LAK on r2SCAN geometries run on amorphous In-Ga-Zn oxide (In:Ga:Zn = 5:1:6), In atom (bonded to 5 O; to 6 O without the defect; 2.27 Å from the defect) at an O vacancy holding one H (charge +1; as H on metal; the missing O was bonded to 4 In; nearest metals In at 1.9 Å, In at 2.3 Å, In at 2.3 Å, In at 2.4 Å and In at 3.8 Å) (remark: such values missed their lab check, which had only other elements; a learned potential made the glass) finished: ¹¹⁵In quadrupolar coupling constant C_Q = 178 MHz
PBEsol on r2SCAN+rVV10 geometries run on anatase TiO2 co-doped with 1 Be on Ti and 2 F on O sites per 8 formula units, lowest in energy of the arrangements tried, cell shape and volume relaxed, space group P1, parent anatase cell axes with a ≤ b (remark: not checked against measurements) finished: mean Z*_aa(Ti) = 6.21 e, average Z*_bb(Ti) = 5.74 e, mean cc component of the Born effective charge tensor of Ti = 5.35 e, mean Z*_aa(Be) = 2.43 e, average Z*_bb(Be) = 2.15 e, mean cc component of the Born effective charge tensor of Be = 2.52 e
r2SCAN+rVV10 run on Pca2₁ Hf0.5Zr0.5O2 with 12.5% Sc on cation sites, compensated by vacancies on 3.12% of O sites, biaxially strained (+2%) (111) film, one Hf14Zr14Sc4O62 special quasi-random supercell, monodomain state, direction 1 the long axis and direction 3 the polar axis, with P measured from fluorite (remark: not checked against measurements; the polar phase is strongly distorted) finished: elastic stiffness constant C11 = 266 GPa, elastic stiffness constant C22 = 374 GPa, elastic stiffness constant C33 = 377 GPa, elastic stiffness constant C23 = 114 GPa, elastic stiffness constant C13 = 67 GPa, elastic stiffness constant C12 = 101 GPa
PBEsol on r2SCAN geometries run on AlSb (space group F-43m, No. 216), slip by 1/6[11-2] on the (111) plane, glide set, ε_∥ = −2% (biaxial, in the slip plane, tension positive) (remark: not checked against measurements) finished: unstable stacking energy, atoms relaxed only perpendicular to the fault plane = 1157 mJ/m², GSFE at full slip (normal relaxation only) = 16.6 mJ/m²